Calculated properties

## orthorhombic BiIn5Ca6 (space group Cmmm)
DFT (r2SCAN) results
second-order elastic constant C11: 74.6 GPa
second-order elastic constant C12: 10.4 GPa
second-order elastic constant C13: 31.9 GPa
second-order elastic constant C22: 68.6 GPa
second-order elastic constant C23: 27.0 GPa
second-order elastic constant C33: 51.1 GPa

## rhombohedral Au6SrGe (space group R-3m)
hybrid DFT (HSE06) results
theoretical bandgap: 0.00 eV

## HfTi6Nb (space group Amm2)
DFT (r2SCAN) results
⟨q_Bader⟩(Hf): -0.31 e
⟨q_Bader⟩(Ti): 0.34 e
⟨q_Bader⟩(Nb): -1.75 e

## ScTa4S8 (space group P63/mmc)
DFT (r2SCAN) results
CIE L*: 64
CIELAB red-green coordinate a*: 5
b* value: 0.00
CIELAB chroma: 5